DFT results

When the In3B2PAs4(0 1 0) surface (Imm2) (film thickness 7.6 Å) is calculated with rev-vdW-DF2, the density of states within about 0.2 eV of the Fermi level is 0.172 states/eV per atom.

We ran r2SCAN meta-GGA on a neutral v_O center (3-fold site) in Sc6IrO12 (R-3) (relative to the pure elements, supercell of 38 atoms) and found that its formation energy is 2.72 eV.